Simulation summary

compound  system  theory  atomic spin population (Voronoi partitioning) [electrons]
Si (elemental silicon)  interstitial Mn atom, charge +2, spin 5/2, about Td symmetry, nucleus: Si with 4 Si at 2.35 to 2.36 Å, 5.96 Å from the atom with the most spin, mean of 12 alike  PBEsol on HSE06 geometries  0.012
4H-carborundum  interstitial C, 4H polytype, charge +1, spin 1/2, about C1 symmetry, nucleus: Si with 4 C at 1.83 to 1.88 Å, 2.58 Å from the atom with the most spin, mean of 2 alike  r²SCAN on HSE06 geometries  0.034